Simulation summary

alpha-quartz SiO2 (P3221), Hf on Si's site next to a vacancy of O, charge -1, spin 1/2, about C1 symmetry, nucleus: O with 2 Si at 1.61 to 1.62 Å, 3.5 Å from the atom with the most spin / HSE06 (remark: a lower, rearranged state exists) / ¹⁷O A-tensor eigenvalue of smallest magnitude: -16.0 MHz / ¹⁷O HFC principal value Aii (second largest in magnitude): -16.1 MHz / largest-magnitude principal value of the ¹⁷O hyperfine tensor: -19.2 MHz / core-polarization contribution to the ¹⁷O isotropic hyperfine coupling constant: 0.39 MHz